optB88-vdW//rev-vdW-DF2 gives the reaction Ru(chd)(CO)3* → Ru(CO)3* + chd* on Ru(0001) precovered with 7.5 NH per nm² (1.59 nm² cell, chd: 1,3-cyclohexadiene) (remark: the same calculation in rev-vdW-DF2 missed its lab check on clean surfaces' barriers; only an estimate, as no saddle converged; the clean surface's value is doubtful) a ΔΔE_TS (covered − clean, each vs. gas phase) of 0.95 eV.
rev-vdW-DF2 gives the reaction Mo(C6H6)2* → Mo(C6H6)* + C6H6* on Mo(110) precovered with 11.4 H per nm² (1.75 nm² cell) (remark: this method missed its lab check on clean surfaces' barriers; the clean surface's value is doubtful; DFT didn't follow the whole path; it binds differently on the clean surface) a ΔΔE_TS (covered − clean, each vs. gas phase) of 1.41 eV.